DFT results

Q: What does rev-vdW-DF2 give for Ge2SeS [Pmc2_1, #26] (-1.2% biaxial strain in the (001) plane)?
A: The distance from Ge to its farthest first-shell neighbor is 2.610 Å and the out-of-plane strain ε_⊥ for the (001) orientation is 0.413 %.

Q: What does HSE03 give for Cu3NaO2 [R-3m, #166] (at 2.5 GPa)?
A: The calculated minimum direct band gap is 2.506 eV.

Experimentally, unstrained SnTe (rock salt, Fm-3m) has a zone-centre TO phonon of 3.2 meV (4 K).
Task: estimate the PBEsol result for cubic SnTe (+2% biaxial strain in the (001) plane, other dimensions held) (remark: without LO-TO splitting).
Answer: ω_max(Γ) 25 cm^-1

Q: What does PBEsol give for NiPt2IrSi4 [Pm, #6] (-3% biaxial strain in the (001) plane)?
A: The unit-cell parameter a is 5.220 Å, the b-axis lattice constant is 3.401 Å, the cell length c is 6.100 Å, the D_calc is 11.55 g cm⁻³, the average distance from each atom to its closest neighbor is 2.361 Å and the minimum distance from Ni to its nearest neighbors is 2.339 Å.

Q: What does Stillinger-Weber (force field) give for a freestanding sheet of WSSe (remark: without LO-TO splitting)?
A: The ω_max(Γ) is 483 cm^-1.

Task: estimate the PW91 result for TiTaN2 [P-6, #174].
Answer: cell volume per atom 11.1 Å3/atom

Task: estimate the LDA result for Sn6Cu2Ag3Co [P-3m1, #164] (+3% uniaxial strain along [11-20], other dimensions held).
Answer: density of states within about 0.4 eV of the Fermi energy 0.487 states/eV per atom

Task: estimate the PBEsol result for BiNaS2 [R-3m, #166] (at 1.5 GPa).
Answer: frequency of the lowest Γ-point optical mode (negative values denote imaginary frequencies) 98.07 cm^-1 and relative permittivity ε_r (electronic contribution, averaged over directions) 8.726